{"compound": "Si28B24N54C8H10 model of amorphous SiBCN with 8 at.% hydrogen", "system": "reaction Si-C + H2 → Si-H + H-C of one molecule with one Si-C bond, at one 1.9 Å bond picked as typical, with the attacked Si bonded to 2 N and 2 C, and the leaving C to 2 B and 2 Si at angles of 95°, 115° and 130° to the bond", "method": "PBE0-D3(BJ) on r2SCAN+rVV10 geometries", "remark": "the glass is a bond-switching model; this glass's gap and easiest reactions may be those of defects", "calculated zone-center band gap of the bare supercell before adding the molecule [eV]": 4.30, "calculated supercell band gap at Γ with the unreacted molecule nearby [eV]": 4.18, "calculated Γ-point band gap of the cell at the transition state [eV]": 3.74, "calculated E_g (supercell, Γ, product state) [eV]": 4.28}
{"compound": "gas-phase dissociation MgCl(OMe)⁺ → MgCl + OCH3⁺ (rearranged)", "method": "ωB97M-V//ωB97X-D3(BJ)", "remark": "not checked against measurements", "0 K dissociation energy [eV]": 1.75}
{"compound": "the gas-phase reaction Ti(OMe)3(OiPr) → Ti(OH)(OMe)3 + propene", "method": "CCSD(T)//PBE0-D3(BJ)", "remark": "not checked against measurements", "one-step enthalpy of the transition state relative to the reactants at 298 K [kJ/mol]": 249.6}
{"compound": "clean Ru(0001)", "system": "C atom (bonded to 2 H and 2 C) of intact adsorbed EtCOOH, coverage 0.99 per nm²", "method": "PBEsol ΔSCF on r2SCAN+rVV10 geometries", "remark": "not checked against measurements; the hole is probably overscreened in this small cell; a charge-transfer final state, so the main line may lie higher", "core-level C 1s binding-energy shift (relative to C bonded to 2 H and 2 C in gaseous EtCOOH, after adding the adsorbate-free surface's work function) [eV]": -0.51}
{"compound": "Mo(110)-(2×1)-O (θ = 1/2, 3-fold hollow sites)", "system": "C atom (bonded to 3 H and Al; one of 2 alike) of intact adsorbed AlMe3, coverage 0.89 per nm²", "method": "RPBE ΔSCF on r2SCAN+rVV10 geometries", "remark": "its lab check passed, but had no case like this; at best metastable, as a reacted form is lower", "C 1s core-electron binding energy (CEBE) from E_F on a scale anchored to one measured line [eV]": 283.16}
{"compound": "rock-salt MgO with 1 Be for Mg in 16 formula units", "system": "(111) film at +2% biaxial strain, space group Cm", "method": "r2SCAN+rVV10", "remark": "not checked against measurements", "effective co-ordination number of beryllium": 3, "largest Be displacement magnitude u_max from ideal positions [Å]": 0.69, "largest O displacement magnitude u_max from ideal positions [Å]": 0.16}
{"compound": "hydroxylated monoclinic HfO2(001) with 7.6 bridging OH/nm²", "system": "reaction O-H* + AlMe2Cl → O-AlMeCl* + CH4 (first ligand exchange), 1.06 nm² cell", "method": "r2SCAN+rVV10", "zero-point vibrational energy (ZPVE) correction to the barrier height, measured from the adsorbed state [eV]": -0.10, "difference in zero-point energy between the transition state and the separated reactants [eV]": -0.05, "ZPE shift of the initial-state adsorption energy (before reaction) [eV]": 0.06, "change in the reaction energy on including ZPE, for separated reactants going to separated products [eV]": 0.02}
{"compound": "single gas-phase pair of neutral Cr and Sn atoms", "system": "lowest electronic state found, relative to the separate atoms", "method": "scalar-relativistic r2SCAN", "remark": "not checked against measurements", "E_int at R = 0.7 Å [eV]": 604.7, "E_int at R = 0.8 Å [eV]": 370.1, "E_int at R = 0.9 Å [eV]": 239.8, "E_int at R = 1 Å [eV]": 159.7, "E_int at R = 1.1 Å [eV]": 106.5, "E_int at R = 1.2 Å [eV]": 70.52}